First-principles data

amorphous gallium zinc oxide with an atomic Ga:Zn ratio of 1:2, Zn atom (bonded to 4 O at 1.91 to 2.03 Å), defect-free, quenched sample 7 by LAK on r²SCAN geometries (remark: such values missed their lab check; a learned potential made the glass; the sign means little, as η is near 1) → ⁶⁷Zn quadrupolar coupling constant C_Q 21.2 MHz